First-principles data

pristine TiN(100), reaction IMe → C5H7N2* + H* (by C-H scission, on the surface's metal atoms; IMe = 1,3-dimethylimidazol-2-ylidene), supercell area 1.16 nm², p_gas = 10 Pa by transition-state theory on optB88-vdW//r2SCAN+rVV10 (remark: r2SCAN+rVV10 missed its lab check on sticking probabilities; assumes that the H is carried off) => log10 of the net rate per site in s⁻¹ at 150 °C, for this reaction in the absence of competing ones -3.2, log10 of the net rate per site in s⁻¹ at 250 °C, for this reaction in the absence of competing ones -0.4, log10 of the net rate per site in s⁻¹ at 350 °C, for this reaction in the absence of competing ones -0.1, log10 of the net rate per site in s⁻¹ at 450 °C, for this reaction in the absence of competing ones -0.2
amorphous WO3 with 4.1 OH per nm² (a model of tungsten's native oxide), reaction OH* + BuPO3H2 → O2P(OH)Bu* + H2O (BuPO3H2 = butylphosphonic acid), 1.46 nm² cell, gas at 10 Pa by transition-state theory on ωB97M-V//r2SCAN+rVV10 (remark: r2SCAN+rVV10 missed its lab check on sticking probabilities; an upper limit; from a constrained structure, not a true saddle; one patch of a glass that a learned potential made; with estimated vibrations) => log10 of the net rate per site in s⁻¹ at 150 °C, for this reaction in the absence of competing ones -0.5, log10 of the net rate per site in s⁻¹ at 250 °C, for this reaction in the absence of competing ones 1.2, log10 of the net rate per site in s⁻¹ at 350 °C, for this reaction in the absence of competing ones 0.5, log10 of the net rate per site in s⁻¹ at 450 °C, for this reaction in the absence of competing ones -0.1
amorphous SiO2 with 4.1 OH per nm², reaction O-H* + RuO4 → O-RuO3(OH)* at a full inhibitor layer of 1,2,4-triazole (bound by triazole + OH* → C2H2N3* + H2O; 3.4 per nm²), less one molecule per cell,, 1.45 nm² cell, gas at 10 Pa by transition-state theory on rev-vdW-DF2//r2SCAN+rVV10 (remark: not checked against measurements; one patch of a glass that a learned potential made; the product can fall back, so it assumes a further step that takes 1 s; the slab has a lower form; with estimated vibrations) => log10 of the net rate per site in s⁻¹ at 150 °C, for this reaction in the absence of competing ones -23.2, log10 of the net rate per site in s⁻¹ at 250 °C, for this reaction in the absence of competing ones -21.1, log10 of the net rate per site in s⁻¹ at 350 °C, for this reaction in the absence of competing ones -19.6
bare tungsten(110), reaction Ru(tmm)(CO)3 → C7H5O3Ru* + H* (by C-H scission; Ru(tmm)(CO)3 = tricarbonyl(trimethylenemethane)ruthenium) at a full inhibitor layer of aniline (bound by aniline → C6H6N* + ½ H2; 2.0 per nm²), supercell area 1.48 nm², p_gas = 10 Pa by transition-state theory on optB88-vdW//r2SCAN+rVV10 (remark: not checked against measurements; assumes that the H is carried off; no path to this product was searched; with estimated vibrations) => log10 of the net rate per site in s⁻¹ at 150 °C, for this reaction in the absence of competing ones -28.0, log10 of the net rate per site in s⁻¹ at 250 °C, for this reaction in the absence of competing ones -20.1, log10 of the net rate per site in s⁻¹ at 350 °C, for this reaction in the absence of competing ones -14.8
amorphous Si3N4, surface groups: 4.3 NH2/nm² + 4.3 NH/nm², reaction N-H* + ZrCp(NMe2)3 → N-Zr(NMe2)3* + CpH (ZrCp(NMe2)3 = (cyclopentadienyl)tris(dimethylamido)zirconium), supercell area 1.16 nm², p_gas = 10 Pa by transition-state theory on optB88-vdW//r2SCAN+rVV10 (remark: r2SCAN+rVV10 missed its lab check on sticking probabilities; includes a surface proton's move; its edge-sharing tetrahedra may be unusually reactive; one patch of a glass that a learned potential made; the slab has a lower form; with estimated vibrations) => log10 of the net rate per site in s⁻¹ at 150 °C, for this reaction in the absence of competing ones -6.1, log10 of the net rate per site in s⁻¹ at 250 °C, for this reaction in the absence of competing ones -5.7, log10 of the net rate per site in s⁻¹ at 350 °C, for this reaction in the absence of competing ones -5.4, log10 of the net rate per site in s⁻¹ at 450 °C, for this reaction in the absence of competing ones -5.2
bare molybdenum(110), reaction [C6H17N2Si]* + HfCl4 → Cl* + [C6H17N2Si]HfCl3* at a full inhibitor layer of bis(dimethylamino)dimethylsilane (bound by SiMe2(NMe2)2 → SiC6H17N2* + ½ H2; 2.0 per nm²), supercell area 1.54 nm², p_gas = 10 Pa by transition-state theory on rev-vdW-DF2//r2SCAN+rVV10 (remark: not checked against measurements; an unconfirmed saddle; the product can fall back, so it assumes a further step that takes 1 s; with estimated vibrations) => log10 of the net rate per site in s⁻¹ at 150 °C, for this reaction in the absence of competing ones -6.2, log10 of the net rate per site in s⁻¹ at 250 °C, for this reaction in the absence of competing ones -6.4, log10 of the net rate per site in s⁻¹ at 350 °C, for this reaction in the absence of competing ones -7.5
bare TiSi2 (C54) (001), reaction Si-[C3H9Si]* + Hf(NMe2)4 → Si-Hf(NMe2)3* + [C3H9Si]NMe2* (Hf(NMe2)4 = tetrakis(dimethylamido)hafnium) at a full inhibitor layer of (dimethylamino)trimethylsilane (bound by SiMe3(NMe2) → SiC3H9* + C2H6N*; 1.3 per nm²), supercell area 1.57 nm², p_gas = 10 Pa by transition-state theory on rev-vdW-DF2//r2SCAN+rVV10 (remark: not checked against measurements; other bonds change too; the slab has a lower form; with estimated vibrations) => log10 of the net rate per site in s⁻¹ at 150 °C, for this reaction in the absence of competing ones -24.6, log10 of the net rate per site in s⁻¹ at 250 °C, for this reaction in the absence of competing ones -21.3, log10 of the net rate per site in s⁻¹ at 350 °C, for this reaction in the absence of competing ones -19.0
amorphous HfO2 with 6.7 OH per nm², reaction C3H9OSi* + H* → C3H10OSi at a full inhibitor layer of methoxytrimethylsilane (bound by SiMe3(OMe) + H* → SiC3H9* + CH4O; 2.5 per nm²), 1.19 nm² cell by transition-state theory on ωB97M-V//r2SCAN+rVV10 (remark: r2SCAN+rVV10 missed its lab check on layers' densities and losses; one patch of a glass that a learned potential made) => log10 of the net rate per site in s⁻¹ at 150 °C, for this reaction in the absence of competing ones -8.8, log10 of the net rate per site in s⁻¹ at 250 °C, for this reaction in the absence of competing ones -3.6, log10 of the net rate per site in s⁻¹ at 350 °C, for this reaction in the absence of competing ones -0.2, log10 of the net rate per site in s⁻¹ at 450 °C, for this reaction in the absence of competing ones 2.3
amorphous Al2O3 with 7.2 OH per nm², reaction [C2H3O2]* + WF6 → F* + [C2H3O2]WF5* at a full inhibitor layer of acetic acid (bound by AcOH + OH* → C2H3O2* + H2O; 5.4 per nm²), 1.11 nm² cell, gas at 10 Pa by transition-state theory on HSE06-D3(BJ)//r2SCAN+rVV10 (remark: not checked against measurements; an unconfirmed saddle; one patch of a glass that a learned potential made; other bonds change too; the product can fall back, so it assumes a further step that takes 1 s; the reference layer relaxed to a lower form; the slab has a lower form; with estimated vibrations) => log10 of the net rate per site in s⁻¹ at 250 °C, for this reaction in the absence of competing ones -17.0, log10 of the net rate per site in s⁻¹ at 400 °C, for this reaction in the absence of competing ones -16.2, log10 of the net rate per site in s⁻¹ at 550 °C, for this reaction in the absence of competing ones -15.6
bare Ru(0001), reaction [C2H3O2]* + Ru(EtCp)(NC4H4) → EtCp* + [C2H3O2]Ru(NC4H4)* (Ru(EtCp)(NC4H4) = (ethylcyclopentadienyl)(pyrrolyl)ruthenium) at a full inhibitor layer of acetic acid (bound by AcOH → C2H3O2* + ½ H2; 7.6 per nm²), 1.57 nm² cell, gas at 10 Pa by transition-state theory on r2SCAN+rVV10 (remark: not checked against measurements; from a constrained structure, not a true saddle; the final products' energy is unknown; with estimated vibrations) => log10 of the net rate per site in s⁻¹ at 150 °C, for this reaction in the absence of competing ones -87.2, log10 of the net rate per site in s⁻¹ at 250 °C, for this reaction in the absence of competing ones -70.8, log10 of the net rate per site in s⁻¹ at 350 °C, for this reaction in the absence of competing ones -59.6
bare Cu(111), reaction [CH3S]* + Ru(tmm)(CO)3 → [CH3S]Ru(tmm)(CO)2* + CO (Ru(tmm)(CO)3 = tricarbonyl(trimethylenemethane)ruthenium) at a full inhibitor layer of methanethiol (bound by MeSH → CH3S* + ½ H2; 6.1 per nm²), less one molecule per cell,, 1.48 nm² cell, gas at 10 Pa by transition-state theory on r2SCAN+rVV10 (remark: not checked against measurements; an unconfirmed saddle; the separated products may be too high; with estimated vibrations) => log10 of the net rate per site in s⁻¹ at 150 °C, for this reaction in the absence of competing ones -10.3, log10 of the net rate per site in s⁻¹ at 250 °C, for this reaction in the absence of competing ones -8.4, log10 of the net rate per site in s⁻¹ at 350 °C, for this reaction in the absence of competing ones -7.2
Co native oxide surface model: wurtzite CoO(0001), 5.7 OH/nm², all bridging, reaction HfCl4 → HfCl3* + Cl* at a full inhibitor layer of butanethiol (bound by BuSH + OH* → C4H9S* + H2O; 5.7 per nm²), supercell area 1.40 nm², p_gas = 10 Pa by transition-state theory on r2SCAN+rVV10 (remark: not checked against measurements; a structure isn't fully relaxed; from a constrained structure, not a true saddle; the final products' energy is unknown; with estimated vibrations) => log10 of the net rate per site in s⁻¹ at 150 °C, for this reaction in the absence of competing ones -34.9, log10 of the net rate per site in s⁻¹ at 250 °C, for this reaction in the absence of competing ones -28.4, log10 of the net rate per site in s⁻¹ at 350 °C, for this reaction in the absence of competing ones -24.0